Computed values

crystal & space group & case & theory & remark & result \\
\hline
YTi2Al4 & I4/mmm & (100) face, 3.4 Å slab & rMS-RPBEl & - & density of states within about 0.2 eV of the Fermi level 1.290 states/eV per atom \\
Mg3RuPd2Sn3 & P-62m & (10-10) face, 19.7 Å slab & r²SCAN+SOC & doubtful & density of states within about 0.2 eV of the Fermi level 0.455 states/eV per atom \\
LaPtAl & Pnma & (001) face, 15.6 Å slab & DFT-r2SCAN & - & density of states within about 0.2 eV of the Fermi level 0.681 states/eV per atom \\
NbMnAs & P-62m & - & DFT-PBEsol & not the ground state & density of states within about 0.2 eV of the Fermi level 0.643 states/eV per atom; spin polarisation near the Fermi level 7.73 %; shear modulus (Hill average) 91.28 GPa; Young's modulus (Hill average) 239.2 GPa; elastic constant C11 308.6 GPa; elastic constant C12 138.5 GPa \\
AuCu3In & Imma & (001) face, 6.4 Å slab & optPBE-vdW & - & density of states within about 0.2 eV of the Fermi level 0.301 states/eV per atom \\
SnGe3 & Cmcm & - & DFT-r2SCAN & - & density of states within about 0.2 eV of the Fermi level 0.023 states/eV per atom \\
MoRh5Ga4 & P4/mmm & - & DFT-PBEsol & - & density of states within about 0.2 eV of the Fermi level 0.448 states/eV per atom; shear modulus (Hill average) 79.86 GPa; Young's modulus (Hill average) 214.7 GPa; elastic constant C11 369.0 GPa; elastic constant C12 115.2 GPa; elastic constant C13 210.6 GPa \\
Mg4ScSe5 & I4/mmm & (001) surface, 13.7 Å film & rev-vdW-DF2 & - & density of states within about 0.2 eV of the Fermi level 0.306 states/eV per atom \\
CoPd & - & (0001)-oriented slab, thickness ≈ 8 Å, indexed as {111} in the underlying cubic cell, Pt substituted for the outermost Pd & DFT-HSE06 & doubtful: the run may have ended in a false, metastable or unconverged electronic or spin state & density of states within about 0.2 eV of the Fermi level 0.255 states/eV per atom; spin polarisation near the Fermi level 14.49 %; largest spin moment on one atom 2.280 μB \\
ZrCu2Sn & P63/mmc & - & DFT-r2SCAN & - & density of states within about 0.2 eV of the Fermi level 0.201 states/eV per atom \\
CaP3 & - & (110)-oriented slab, slab thickness of about 11 Å & vdW-DF2 & - & density of states within about 0.2 eV of the Fermi level 0.410 states/eV per atom \\
Cu5Al & - & (10-10) film, about 8 Å thick ({11-20} on the underlying hexagonal axes), with Ag for the outermost Cu & DFT-r2SCAN & - & density of states within about 0.2 eV of the Fermi level 0.311 states/eV per atom \\
Sc3Ag2Ga4 & C2/m & (010) surface, 8.8 Å film & HISS & - & density of states within about 0.2 eV of the Fermi level 0.270 states/eV per atom \\
LaNi4In6 & I-42m & (001) surface, 9.5 Å film & DFT-r2SCAN & - & density of states within about 0.2 eV of the Fermi level 0.669 states/eV per atom \\
Pt4PdZn5 & P4/mmm & - & DFT (LDA) & - & density of states within about 0.2 eV of the Fermi level 0.221 states/eV per atom \\
Hf3TaNb2C6 & C2/m & (010) surface, 9.6 Å film & DFT-r2SCAN & - & density of states within about 0.2 eV of the Fermi level 0.335 states/eV per atom \\